Compound  Space group  Case  Method  Remark  Result
gas-phase reaction GaBr3(NH3) → GaBr3 + NH3  -  -  a collision-limit estimate on r²SCAN-D4//PBE0-D3(BJ)  not checked against measurements  log₁₀ of the upper-bound high-pressure-limit rate coefficient in s⁻¹ at 200 °C 3.9; log₁₀ of the upper-bound high-pressure-limit rate coefficient in s⁻¹ at 300 °C 6.2; log₁₀ of the upper-bound high-pressure-limit rate coefficient in s⁻¹ at 400 °C 7.8
hydroxylated (-111) face of monoclinic-phase HfO2 with singly coordinated OH at 2.3 nm⁻² and bridging OH at 2.3 nm⁻²  -  band of the O-H stretch of OH bonded to two Hf (one mode per cell) at the reacting site after the step OH* + CF3COOH → O2CCF3* + H2O, lateral cell size 1.3 nm²  r²SCAN+rVV10  such values missed their lab check in r2SCAN+rVV10; the product may have lower forms  harmonic wavenumber 3796 cm^-1; anharmonic wavenumber estimated from a Morse potential 3609 cm^-1; harmonic wavenumber ν̃ of the deuterated analogue (D instead of H) 2764 cm^-1
alpha-quartz silicon dioxide  P3221, no. 154  sulfur–vacancy defect pair (S_O–V_O), μ_tot(q = +1) = 1 μB, μ_tot(q = 0) = 0 μB, q = 0 in a metastable atomic configuration  HISS + one-dimensional multiphonon theory with HSE06 coupling  one charge is never the lowest (negative U); other routes probably dominate; such values missed their lab check badly, and real capture can be far faster  direct multiphonon electron capture cross-section at 300 K, charge state +1 4.7e-17 cm²
amorphous InGaZnO4 (a-InGaZnO4)  -  In atom (neighbours O at 2.01, 2.11, 2.20, 2.22 and 2.30 Å; nearest metal Ga at 3.13 Å; 4.67 Å from the defect) at an O vacancy (charge +1; the missing O was bonded to 1 In, 1 Ga and 1 Zn; nearest metals Ga at 1.9 Å, Zn at 2.3 Å, In at 2.5 Å, Zn at 3.2 Å and In at 3.4 Å)  LAK on r²SCAN geometries  not checked against measurements; a learned potential made the glass; it may ionize in a larger cell; the isotropic part lacks core polarization; this form is never the stable one in HSE06  isotropic part of the ¹¹⁵In hyperfine tensor 153 MHz; ¹¹⁵In HFCC (smallest-magnitude principal component) 148 MHz; principal ¹¹⁵In hyperfine coupling constant of intermediate magnitude 149 MHz; principal value of A(¹¹⁵In) with the largest magnitude 161 MHz
reactant complex (RC) for the ligand-exchange reaction WO2Cl2 + BH3 → WH(O)2Cl + BH2Cl in the gas phase  -  singlet state  ωB97M-V//ωB97X-D3(BJ)  not checked against measurements  ΔH(298 K) relative to separated reactants -89.0 kJ mol⁻¹
BN(C(CH3)(NCH(CH3)2))(CH(CH3)2) surface species on Co(0001)  -  -  optB88-vdW//rev-vdW-DF2  the same calculation in rev-vdW-DF2 missed its lab check  E_f (vs. BH3(g), NH3(g), CH4(g), H2(g)) 3.56 eV
gas-phase reaction Co(thd)2 → Co(thd) + thd  -  thd: 2,2,6,6-tetramethyl-3,5-heptanedionato  ωB97M(2)//PBE0-D3(BJ)  not checked against measurements  bond dissociation enthalpy at 298 K 438.7 kJ mol⁻¹
indium at the coincidence-lattice interface of copper (111) with the tantalum-terminated (0001) face of WC-type TaN  -  A = 0.66 nm² per solute, coincidence lattice of 4:3 surface meshes, azimuthal rotation 30°, TaN strained by -0.6% and -0.6%  DFT (r2SCAN)  this method missed its lab check; an idealized interface, with no sites tried inside the TaN; the host has moments that may be an artifact; the conductor would break within itself first  free-surface minus interface segregation energy per solute atom (Rice-Wang, negative = embrittling), with the solute on the TaN fracture surface -1.07 eV; change in interfacial work of separation ΔW_sep per area, solute on the TaN side after fracture -0.26 J m-2